| Compound | Case | Theory | Remark | Result |
|---|---|---|---|---|
| low-density non-crystalline InGaZnO4 (mass density 4.75 g/cm³) | Zn atom (bonded to 4 O at 1.92 to 2.10 Å), defect-free, quenched sample 1 | LAK on r²SCAN geometries | such values missed their lab check; a learned potential made the glass | electric quadrupole interaction constant C_Q(⁶⁷Zn) 23.3 MHz |
| amorphous SiO2 on amorphous InGaZnO4 | In atom (bonded to 5 O at 2.09 to 2.20 Å; 0.9 Å into the amorphous InGaZnO4 from the interface) in a stack | PBEsol ΔSCF on HSE06 geometries | atoms' shifts narrowly missed their lab check; one small model of the interface | E_B − ⟨E_B⟩ for In 3d (average taken inside the amorphous InGaZnO4) 0.85 eV; In 3d binding energy shift without final-state screening, measured from the average line inside the amorphous InGaZnO4 0.72 eV; final-state part of the In 3d CLS (vs. a-InGaZnO4 interior mean) 0.13 eV |
| polar orthorhombic (Pca21) ZrO2 with Ca on 6.25% of the cation sites and compensating vacancies on 3.12% of the O sites | stress-free, one quasi-random Zr30Ca2O62 cell | DFT-r2SCAN | the polar phase is strongly distorted | ε_r^S (static, mean) 33.2; static dielectric constant along the long a axis at fixed strain 23.5; b-axis static k value at fixed strain 31.6; low-frequency dielectric constant along [001], the polar axis, at constant strain 44.5 |
| hydroxylated (-111) face of monoclinic-phase HfO2 bearing 2.3 terminal and 2.3 bridging OH groups per square nanometer | C atom (in C5H9O2; bonded to 4 C) of reacted tBuCOOH (split into C5H9O2 (on Hf) and H (on O)), coverage 0.76 per nm² | HSE06 ΔSCF on r²SCAN+rVV10 geometries | its lab check passed, but had no case like this; other products may be lower | C 1s BE (vs. E_vac of the adsorbate-free surface, one-point calibration to experiment) 290.71 eV |